DFT results

| Compound | Space group | System | Method | Remark | Result |
|---|---|---|---|---|---|
| CoSb3 | Im-3 | (301) surface, no spin | r2SCAN+rVV10 | may be polar | surface formation energy 1.25 J/m2 |
| Ti4ScN5 (310) surface | I4/m | - | DFT (r2SCAN) | - | WF 2.53 eV |